formula	space group	case	observed	method	remark	energy of formation [eV/atom]
Y2LaScSi4O14	C2, no. 5	-	-	r2SCAN	doubtful: it includes the strain energy of another functional's geometry	-3.4
SrSiN2	P21/c, no. 14	-	-	PBEsol	-	-1.3
HfNbC2	R-3m, no. 166	-	-	PBE	-	-0.8
Y2O3	R-3c	-	Y2O3 (Ia-3): formation enthalpy -1906.7 kJ/mol	MACE-MPA-0 (machine-learned potential)	-	-3.7
ZrVSi	P4/nmm	-	-	PET-OMat-S (machine-learned potential)	-	-0.8
vacancy-ordered double perovskite Cs2SnCl6	-	-	-	PET-MAD-S 1.6+D3(BJ) (machine-learned potential)	-	-1.9
hexagonal NbSi2	-	-	formation enthalpy -138.1 kJ/mol (hexagonal, 298 K)	r2SCAN	doubtful: it includes the strain energy of another functional's geometry	-0.5
La2Zn6SnGe2	Amm2	-	-	LDA	doubtful: it includes the strain energy of another functional's geometry	-0.4
Ga4Al4N5P3	Pm, no. 6	-	-	SevenNet-0 (machine-learned potential)	-	-0.5
Hf2NbZr3Zn6	Cmm2, no. 35	-	-	SevenNet-0 (machine-learned potential)	-	-0.2
rock-salt CaO	Fm-3m, no. 225	-	formation enthalpy -634.9 kJ/mol (cubic, 298 K)	PBE	-	-3.0
Cs12BiSb3	Pm-3m	-	-	PBE	-	-0.3
IrCuGe2	Pnnm, no. 58	-	-	optB88-vdW	doubtful: it includes the strain energy of another functional's geometry	-0.1
Ta2VC3	I4/mmm, no. 139	-	-	RPBE	doubtful: it includes the strain energy of another functional's geometry	-0.6
GeSe2	P-3m1, no. 164	free-standing 2D crystal, 1 layer	-	PBE	doubtful: it includes the strain energy of another functional's geometry	-0.1
In3PAs2	I-4m2	-	-	revTPSS	doubtful: it includes the strain energy of another functional's geometry	-0.2
MgCd4HgSe4S2	Cm, no. 8	-	-	LAK	doubtful: it includes the strain energy of another functional's geometry	-0.8
Ta3NbAs4P4	Cm, no. 8	-	-	LDA	doubtful: it includes the strain energy of another functional's geometry	-0.6
NaLiTaNbO6	C2, no. 5	-	-	MACE-MPA-0 (machine-learned potential)	-	-2.7
CoCu	C2/m, no. 12	-	-	PET-OMat-S (machine-learned potential)	-	0.1
AlIn3N4	P3m1	-	-	PBE	-	-0.2
GeS2	Fdd2, no. 43	-	GeS2 (phase not stated): formation enthalpy -125.4 kJ/mol (298 K)	PBEsol	doubtful: it includes the strain energy of another functional's geometry	-0.3
Mg2Zn3O5	R3m, no. 160	-	-	PBEsol+D3(BJ)	doubtful: it includes the strain energy of another functional's geometry	-2.0
SnGeTe2	Cm, no. 8	-	-	rev-vdW-DF2	doubtful: it includes the strain energy of another functional's geometry	-0.2
Ga4C	R-3m, no. 166	-	-	r2SCAN	doubtful: it includes the strain energy of another functional's geometry	0.3
Be2GaTi3	P-3m1, no. 164	-	-	r2SCAN	-	-0.2
Pt4BiSb7	R3, no. 146	-	-	PBE	-	-0.4
BaZrO3	Imma, no. 74	-	BaZrO3 (cubic, Pm-3m): formation enthalpy -1769 kJ/mol (298 K)	PBE	-	-3.3
V2NbTa2C5	Immm, no. 71	-	-	SevenNet-l3i5 (machine-learned potential)	-	-0.5
CaMg2S3O12	P63/m, no. 176	-	-	r2SCAN	-	-2.3
ScGaO3	P63/mmc, no. 194	-	-	PBEsol	-	-2.8
AlGa2BN4	Amm2, no. 38	-	-	PET-MAD-S 1.6+D3(BJ) (machine-learned potential)	-	-0.9